Calculated properties

At the DFT-PBEsol level, the band of the antisymmetric Si-H stretch of SiH3 bonded to Ge (one mode per cell) at the reacting site before the step SiH3* → SiH* + H2(g) (at two bonded surface atoms (Ge-SiH3 and Ge-H)) on H-terminated Ge(110) (apart from the reaction site) (lateral cell size 1.4 nm²) shows a harmonic normal-mode frequency of 2141 cm⁻¹.
According to optB88-vdW//rev-vdW-DF2, the reaction CO2* → CO* + O* on Si-terminated CoSi2(111) precovered with 3.6 CO per nm² (simulation cell of 1.12 nm² in the surface plane) (remark: the same calculation in rev-vdW-DF2 missed its lab check on clean surfaces' barriers; any barrier to entering the layer is left out) has a transition-state energy referenced to the vapor-phase reactant of -0.11 eV.
According to r²SCAN-D4//ωB97X-D3(BJ), gaseous Ti(NMe2)(OH)2⁻ (singlet, anion of: (dimethylamido)dihydroxotitanium) (remark: a ground state's spin is unsure) has a singlet–triplet splitting ΔEST (triplet minus singlet, no ZPE) of 0.10 eV.
At the DFT-r2SCAN level, Se on Si's site in zinc-blende SiGe [F-43m] (an ordered alloy, net spin 0 μB at charge +2 and 1 μB at charge +1) (remark: such values missed their lab check) shows a Franck–Condon shift dFC in charge state +2, from the geometry of charge state +1 of 0.03 eV, a SHR in charge state +2, from the geometry of charge state +1 of 1.1, a ħΩ (charge +2, +2/+1 configuration coordinate) of 26 meV, a Franck–Condon shift dFC in charge state +1, from the geometry of charge state +2 of 0.03 eV, a SHR in charge state +1, from the geometry of charge state +2 of 1.1 and a ħΩ (charge +1, +2/+1 configuration coordinate) of 27 meV.